| crystal | symmetry | case | theory | surface formation energy [J m⁻²] |
|---|---|---|---|---|
| ZrPtGa | Pnma | (100) surface | r²SCAN | 1.73 |
| Mn2Pd6Cu | P42/mnm | (001) surface | r²SCAN | 1.70 |
| Hf4Cd2N | Fd-3m | (100) surface | r2SCAN+rVV10 | 1.76 |
| Bi3SbSe6 | P21/m | (001) surface | r2SCAN+D4 | 0.26 |
| Zn2InBi5 | Cm | (130) surface | r2SCAN+rVV10 | 0.46 |
| Ba7CaW8N24 | P1 | (111) surface | r²SCAN | 0.68 |
| AgGa5O8 | F-43m | (311) surface | r²SCAN | 0.82 |
| Mn2Al5 | P63/mmc | (21-30) surface | r²SCAN | 1.59 |